crystal & space group & case & functional & remark & result \\
\hline
monoclinic HfO$_2$ & - & B interstitial defect ($\mathrm{B_{i}}$), each chemical potential set to the energy per atom of the pure element & rev-vdW-DF2 with HSE06 band edges & a lower state may be missing; not checked against measurements & defect formation energy with E$_F$ halfway between the VBM and CBM 0.80 eV; favoured charge state with the Fermi energy at the middle of the band gap 3 e \\
beta-Ga$_2$O$_3$ & C2/m & Zn interstitial defect ($\mathrm{Zn_{i}}$), each chemical potential set to the energy per atom of the pure element & hybrid DFT (HSE06) & a lower state may be missing; not checked against measurements & defect formation energy with E$_F$ halfway between the VBM and CBM 0.45 eV; favoured charge state with the Fermi energy at the middle of the band gap 2 e; formation energy in the +2 charge state with the Fermi level at the valence band maximum -3.77 eV \\
CdI2-type HfS$_2$ & - & Ru incorporated on the Hf sublattice ($\mathrm{Ru_{Hf}}$), each chemical potential set to the energy per atom of the pure element & hybrid DFT (HSE06) & a hybrid suits this metal reservoir poorly; not checked against measurements & defect formation energy with E$_F$ halfway between the VBM and CBM 4.57 eV; favoured charge state with the Fermi energy at the middle of the band gap -1 e; formation energy in the 0 charge state with the Fermi level at the valence band maximum 4.89 eV; formation energy in the -1 charge state with the Fermi level at the valence band maximum 5.48 eV; formation energy in the -2 charge state with the Fermi level at the valence band maximum 6.78 eV \\
trigonal LiNbO$_3$ & - & Ge incorporated on the Nb sublattice ($\mathrm{Ge_{Nb}}$), each chemical potential set to the energy per atom of the pure element & r2SCAN with HSE06 band edges & not checked against measurements & defect formation energy with E$_F$ halfway between the VBM and CBM 5.44 eV; favoured charge state with the Fermi energy at the middle of the band gap -1 e \\
α-TeO$_2$ & - & Mo incorporated on the Te sublattice ($\mathrm{Mo_{Te}}$), each chemical potential set to the energy per atom of the pure element & r2SCAN with HSE06 band edges & not checked against measurements & defect formation energy with E$_F$ halfway between the VBM and CBM -1.80 eV; favoured charge state with the Fermi energy at the middle of the band gap 2 e \\
wurtzite CdS & P63mc & interstitial Cr, with the pure elements as reservoirs & hybrid DFT (HSE06) & a lower state may be missing; a hybrid suits this metal reservoir poorly; not checked against measurements & defect formation energy with E$_F$ halfway between the VBM and CBM 0.44 eV; favoured charge state with the Fermi energy at the middle of the band gap 2 e; formation energy in the +2 charge state with the Fermi level at the valence band maximum -1.79 eV; formation energy in the +1 charge state with the Fermi level at the valence band maximum -0.56 eV \\
alpha-Si$_3$N$_4$ & - & Al incorporated on the Si sublattice ($\mathrm{Al_{Si}}$), 6c Wyckoff site, 4 N neighbors at an average of 1.73 Å, chemical potentials referenced to the elemental phases (Δμ$_i$ = 0) & rev-vdW-DF2 with HSE06 band edges & not checked against measurements & defect formation energy with E$_F$ halfway between the VBM and CBM -0.55 eV; favoured charge state with the Fermi energy at the middle of the band gap -1 e \\
B4C & Cm & S on C's site, on the 2a site with 6 B neighbours at a mean 1.74 Å, with the pure elements as reservoirs & hybrid DFT (HSE06) & not checked against measurements & defect formation energy with E$_F$ halfway between the VBM and CBM 4.04 eV; favoured charge state with the Fermi energy at the middle of the band gap 0.00 e; formation energy in the +2 charge state with the Fermi level at the valence band maximum 0.47 eV; formation energy in the 0 charge state with the Fermi level at the valence band maximum 4.04 eV; formation energy in the -1 charge state with the Fermi level at the valence band maximum 7.06 eV; formation energy in the -2 charge state with the Fermi level at the valence band maximum 10.26 eV \\
wurtzite GaN & P6$_3$mc & As incorporated on the Ga sublattice ($\mathrm{As_{Ga}}$), each chemical potential set to the energy per atom of the pure element & r2SCAN with HSE06 band edges & not checked against measurements & defect formation energy with E$_F$ halfway between the VBM and CBM 2.42 eV; favoured charge state with the Fermi energy at the middle of the band gap 2 e \\
hafnium zirconium oxide (HfZrO$_4$) & P-1 & Cr incorporated on the Zr sublattice ($\mathrm{Cr_{Zr}}$), atomically ordered alloy, each species in equilibrium with its pure elemental phase & hybrid DFT (HSE06) & a hybrid suits this metal reservoir poorly; not checked against measurements & defect formation energy with E$_F$ halfway between the VBM and CBM 5.12 eV; favoured charge state with the Fermi energy at the middle of the band gap -1 e; formation energy in the +2 charge state with the Fermi level at the valence band maximum 5.19 eV; formation energy in the +1 charge state with the Fermi level at the valence band maximum 5.53 eV; formation energy in the 0 charge state with the Fermi level at the valence band maximum 6.34 eV; formation energy in the -1 charge state with the Fermi level at the valence band maximum 7.85 eV \\
3R-MoS2 & R3m & Sb on S's site, on the 3a site with 3 Mo neighbours at a mean 2.40 Å, with the pure elements as reservoirs & r2SCAN+rVV10 with HSE06 band edges & not converged with the cell's size; not checked against measurements & defect formation energy with E$_F$ halfway between the VBM and CBM 2.03 eV; favoured charge state with the Fermi energy at the middle of the band gap -1 e \\
GeSi3 & P-4m2 & C on Si's site, an ordered alloy, on the 1c site with 4 Si neighbours at a mean 2.36 Å, with the pure elements as reservoirs & r2SCAN with HSE06 band edges & not checked against measurements & defect formation energy with E$_F$ halfway between the VBM and CBM 1.62 eV; favoured charge state with the Fermi energy at the middle of the band gap 0.00 e \\
rutile GeO$_2$ & P4$_2$/mnm & As interstitial defect ($\mathrm{As_{i}}$), each chemical potential set to the energy per atom of the pure element & hybrid DFT (HSE06) & a lower state may be missing; not checked against measurements & defect formation energy with E$_F$ halfway between the VBM and CBM 4.68 eV; favoured charge state with the Fermi energy at the middle of the band gap 3 e; formation energy in the +3 charge state with the Fermi level at the valence band maximum -1.03 eV; formation energy in the +1 charge state with the Fermi level at the valence band maximum 5.14 eV \\
ferroelectric orthorhombic ZrO$_2$ & - & Nb incorporated on the Zr sublattice ($\mathrm{Nb_{Zr}}$), each chemical potential set to the energy per atom of the pure element & hybrid DFT (HSE06) & a hybrid suits this metal reservoir poorly; not checked against measurements & defect formation energy with E$_F$ halfway between the VBM and CBM 2.16 eV; favoured charge state with the Fermi energy at the middle of the band gap 1 e; formation energy in the +1 charge state with the Fermi level at the valence band maximum -0.60 eV; formation energy in the 0 charge state with the Fermi level at the valence band maximum 3.28 eV; formation energy in the -1 charge state with the Fermi level at the valence band maximum 7.67 eV \\
3C-SiC & F-43m & Bi incorporated on the Si sublattice ($\mathrm{Bi_{Si}}$), each chemical potential set to the energy per atom of the pure element & r2SCAN with HSE06 band edges & not converged with the cell's size; not checked against measurements & defect formation energy with E$_F$ halfway between the VBM and CBM 5.03 eV; favoured charge state with the Fermi energy at the middle of the band gap 1 e \\
calcium fluoride (CaF$_2$) & Fm-3m & Ti incorporated on the Ca sublattice ($\mathrm{Ti_{Ca}}$), each chemical potential set to the energy per atom of the pure element & hybrid DFT (HSE06) & a hybrid suits this metal reservoir poorly; not checked against measurements & defect formation energy with E$_F$ halfway between the VBM and CBM 1.32 eV; favoured charge state with the Fermi energy at the middle of the band gap 1 e; formation energy in the +2 charge state with the Fermi level at the valence band maximum -7.18 eV; formation energy in the +1 charge state with the Fermi level at the valence band maximum -3.40 eV; formation energy in the 0 charge state with the Fermi level at the valence band maximum 2.55 eV; formation energy in the -2 charge state with the Fermi level at the valence band maximum 21.22 eV \\
zircon-type ZrSiO$_4$ & - & Na interstitial defect ($\mathrm{Na_{i}}$), each chemical potential set to the energy per atom of the pure element & r2SCAN with HSE06 band edges & a lower state may be missing; not checked against measurements & defect formation energy with E$_F$ halfway between the VBM and CBM 0.90 eV; favoured charge state with the Fermi energy at the middle of the band gap 1 e \\
indium aluminum nitride (InAl$_7$N$_8$) & Cm & Zr incorporated on the In sublattice ($\mathrm{Zr_{In}}$), atomically ordered alloy, each species in equilibrium with its pure elemental phase & r2SCAN with HSE06 band edges & not checked against measurements & defect formation energy with E$_F$ halfway between the VBM and CBM -3.21 eV; favoured charge state with the Fermi energy at the middle of the band gap 1 e \\
Al$_7$BN$_8$ & Cm & Cl incorporated on the N sublattice ($\mathrm{Cl_{N}}$), chemically ordered alloy, host site 2a with 1 B/3 Al coordination, d$_{avg}$ = 1.83 Å, Δμ = 0 relative to the pure elements & r2SCAN with HSE06 band edges & a lower state may be missing; not checked against measurements & defect formation energy with E$_F$ halfway between the VBM and CBM 2.67 eV; favoured charge state with the Fermi energy at the middle of the band gap 2 e \\
CuAu-I GaAlAs$_2$ & - & B interstitial defect ($\mathrm{B_{i}}$), atomically ordered alloy, each species in equilibrium with its pure elemental phase & r2SCAN with HSE06 band edges & a lower state may be missing; not checked against measurements & defect formation energy with E$_F$ halfway between the VBM and CBM 4.06 eV; favoured charge state with the Fermi energy at the middle of the band gap 1 e \\
α-Al$_2$O$_3$ & R-3c & Ba incorporated on the Al sublattice ($\mathrm{Ba_{Al}}$), each chemical potential set to the energy per atom of the pure element & r2SCAN with HSE06 band edges & not converged with the cell's size; not checked against measurements & defect formation energy with E$_F$ halfway between the VBM and CBM 7.56 eV; favoured charge state with the Fermi energy at the middle of the band gap -1 e \\
orthorhombic Ta$_3$N$_5$ & - & W incorporated on the Ta sublattice ($\mathrm{W_{Ta}}$), Wyckoff position 8f, coordinated by 6 N at 2.09 Å on average, all Δμ = 0 & rev-vdW-DF2 with HSE06 band edges & not checked against measurements & defect formation energy with E$_F$ halfway between the VBM and CBM 1.66 eV; favoured charge state with the Fermi energy at the middle of the band gap 1 e \\
rhombohedral BaTiO$_3$ & - & La incorporated on the Ti sublattice ($\mathrm{La_{Ti}}$), each chemical potential set to the energy per atom of the pure element & hybrid DFT (HSE06) & a hybrid suits this metal reservoir poorly; not checked against measurements & defect formation energy with E$_F$ halfway between the VBM and CBM 2.35 eV; favoured charge state with the Fermi energy at the middle of the band gap -1 e; formation energy in the 0 charge state with the Fermi level at the valence band maximum 3.92 eV; formation energy in the -1 charge state with the Fermi level at the valence band maximum 4.50 eV \\
lead zirconium titanium oxide (Pb$_2$ZrTiO$_6$) & R3m & Ga incorporated on the Ti sublattice ($\mathrm{Ga_{Ti}}$), each chemical potential set to the energy per atom of the pure element & r2SCAN with HSE06 band edges & not checked against measurements & defect formation energy with E$_F$ halfway between the VBM and CBM 4.39 eV; favoured charge state with the Fermi energy at the middle of the band gap -1 e \\